Computed values

PBE predicts that TiNb5 [P2/m, monoclinic] has an average distance from the Ti site to its 14 nearest neighbors of 3.029 Å.